First-principles data

Within PBE, Cd4S2SeTe [P3m1] is found to have a lowest zone-center optical phonon frequency (negative if imaginary) of 23.65 cm⁻¹.

Within PBE, K2NaInAs2 [No. 72] is found to have a lowest zone-center optical phonon frequency (negative if imaginary) of 65.58 cm⁻¹.

Within SevenNet-0 (machine-learned potential), HfSiC2 [No. 156] is found to have a lowest zone-center optical phonon frequency (negative if imaginary) of 38.78 cm⁻¹.

Within PBE, InGaAlP3 [No. 44] is found to have a lowest zone-center optical phonon frequency (negative if imaginary) of 85.72 cm⁻¹.

Within PBE, K4Na4SiGe3As8 [C2] is found to have a lattice parameter a of 9.429 Å, a unit-cell edge length b of 12.93 Å, a lattice parameter c of 9.496 Å, a density ρ of 3.139 g/cc, an average distance from each atom to its closest neighbor of 2.774 Å and a conventional unit-cell parameter β of 91.64 deg.

Within GFN1-xTB (tight binding), zinc-blende SiGe [F-43m] is found to have an isotropic shear modulus μ (Hill approximation) of 38.98 GPa, a Young's modulus (Voigt–Reuss–Hill average) of 99.93 GPa and a relative energy E_rel (reference: Cm structure) of 14.94 meV per atom.

Within HSE06@PBE, Pb2BiTaO6 [No. 25] is found to have a calculated E_g of 2.31 eV.

Within PET-OMat-S (machine-learned potential), Ga5AlP4As2 [No. 156] (uniaxially strained by -0.8% along [11-20]) is found to have an E_strain of 0.438 meV per atom and a σ (uniaxial, tension positive) of -0.819 GPa.